compound & space group & system & functional & remark & result & experimental value \\
\hline
Sr2HfRuO6(1 0 0) surface & #87 & 5.6 Å thick film & PW91 & - & magnetic moment 0.20 μB per atom & - \\
W2MoReSe7S & - & 2D sheet & PBEsol & - & calculated band gap 0.00 eV & - \\
MgZn3O4 & R3m & (11-20) surface, 6.4 Å film & r2SCAN & - & electron affinity 3.74 eV & - \\
Cd4SSeTe2 & R3m & - & r2SCAN & - & volume 31.1 Å³ per atom & - \\
HfTiC & #160 & +0.5% biaxial strain in the (0001) plane & PBE & - & density of states within about 0.4 eV of the Fermi level 0.588 states/eV per atom & - \\
RuPt & #166 & palladium dopant on a ruthenium site (Pd_Ru), biaxial ε∥ = +1% in (0001) ({111} in cubic indices), 1/16 substitution & r2SCAN & doubtful: it includes the strain energy of another functional's geometry & substitution energy -0.23 eV & - \\
antifluorite dimagnesium silicide & - & - & PBEsol & - & lattice constant a 6.325 Å; density 2.013 g/cm³; mean distance to the nearest neighbour 2.739 Å; shortest distance between two atoms 2.739 Å & a = 6.338 Å (300 K), density 1.94 g/cm³ (300 K) \\
MgCdZnO3 & P3m1 & (11-20) surface, 9.4 Å film & HSE06@PBE & - & calculated band gap 2.23 eV & - \\
NaSbTe2(11-20) surface & #166 & 8.7 Å thick film & PBEsol & - & ionization energy 4.59 eV & - \\
Ta2NbC3 & R32 & - & PBEsol & - & density 12.00 g/cm³; mean distance to the nearest neighbour 2.251 Å; lattice constant a 5.237 Å; lattice constant c 8.580 Å; mean distance from Nb to its 6 nearest neighbours 2.260 Å; mean distance from Ta to its 6 nearest neighbours 2.255 Å & - \\
Ga3P2As(1 0 0) surface & #119 & 3.9 Å thick film & MS2 & doubtful: it includes the strain energy of another functional's geometry & surface energy 0.65 J/m² & - \\
Cd2I3Cl & R-3m & - & PBEsol+D3 & - & electron effective mass 0.56 electron masses & - \\
ordered Cd0.5Hg0.5S & #115 & - & PBEsol & - & bulk modulus 61 GPa & - \\
In3AlO6 & R3 & Hg substituting for In (site 3 of 3), 1 in 12 & BLYP & doubtful: it includes the strain energy of another functional's geometry & substitution energy 4.84 eV & - \\
AgCd & - & (11-20) thin film, ~8 Å thick, outermost Ag replaced by Cu & revPBE & doubtful & density of states within about 0.2 eV of the Fermi level 0.509 states/eV per atom & - \\
ordered Sn0.5Si0.5O2(1 1 0) surface & #20 & 10.2 Å thick film & PBEsol & - & calculated band gap 2.49 eV & - \\
ordered In0.5Al0.5Sb(11-20) surface & #160 & 9.0 Å thick film & PW91 & - & electron affinity 4.00 eV & - \\
zinc-blende InSb & F-43m & Si substituting for In, 1 in 16 & PBE & doubtful & substitution energy 0.97 eV & - \\
HgZnTe2 & P3m1 & Ga substituting for Zn, 25% Ga & PBE & - & lattice constant a 4.580 Å; lattice constant c 7.477 Å; mean distance from the doped site to its 4 nearest neighbours 2.833 Å; change in volume per atom 2.441 % & - \\
Mg2GeSiN4 & #4 & - & SevenNet-0 (machine-learned potential) & - & bulk modulus 158 GPa & - \\
Ag2Cu2ZnCd & #44 & - & SCAN & - & calculated band gap 0.00 eV & - \\
ZrSi2N4 & #122 & - & PBE & - & volume 10.7 Å³ per atom & - \\
Al3InB2N6 & #1 & - & PBEsol & - & longitudinal speed of sound in a polycrystal 9.672 km/s; transverse speed of sound in a polycrystal 5.585 km/s; elastic Debye temperature 876.4 K & - \\
MgLa2GeO6 & #25 & neutral vacant oxygen site (Va_O) (site 1 of 5), 30-site supercell, all Δμ = 0 relative to the elemental phases & LAK & doubtful: it includes the strain energy of another functional's geometry & formation energy 4.21 eV & - \\